SiCl2I2 on Si-terminated tetragonal WSi2(112) was studied in RPBE//rev-vdW-DF2 (remark: the same calculation in rev-vdW-DF2 missed its lab check on binding energies; an adsorbate has partly split), where its harmonic-oscillator adsorption free energy at 10 Pa, 200 °C equals 0.77 eV, its harmonic-oscillator adsorption free energy at 10 Pa, 300 °C equals 1.02 eV and its harmonic-oscillator adsorption free energy at 10 Pa, 400 °C equals 1.26 eV.

Al(N(CH3)2)(CH3)2 adsorbed on Mo(321) was studied in optB88-vdW//rev-vdW-DF2 (remark: the same calculation in rev-vdW-DF2 missed its lab check on binding energies; some starts fell apart, so it may be short-lived), where its harmonic-oscillator adsorption free energy at 10 Pa, 200 °C equals -1.48 eV, its harmonic-oscillator adsorption free energy at 10 Pa, 300 °C equals -1.18 eV and its harmonic-oscillator adsorption free energy at 10 Pa, 400 °C equals -0.87 eV.

SiH3CH2CHCH2/IrSi(011), Si-terminated, axes b < a < c was studied in optB88-vdW//rev-vdW-DF2 (remark: the same calculation in rev-vdW-DF2 missed its lab check on binding energies; a pose with a barely broken bond is lower; some starts fell apart, so it may be short-lived), where its harmonic-oscillator adsorption free energy at 10 Pa, 200 °C equals 0.22 eV, its harmonic-oscillator adsorption free energy at 10 Pa, 300 °C equals 0.50 eV and its harmonic-oscillator adsorption free energy at 10 Pa, 400 °C equals 0.78 eV.

Ir(MeCp)(chd) adsorbed on Ir(111) (chd: 1,3-cyclohexadiene) was studied in rev-vdW-DF2 (remark: this method missed its lab check on binding energies), where its harmonic-oscillator adsorption free energy at 10 Pa, 200 °C equals 0.22 eV, its harmonic-oscillator adsorption free energy at 10 Pa, 300 °C equals 0.51 eV and its harmonic-oscillator adsorption free energy at 10 Pa, 400 °C equals 0.80 eV.